With DFT (LDA), we obtain for monoclinic Hf2 O1 Zr1 (Cc) a computed bandgap of 0.00 eV.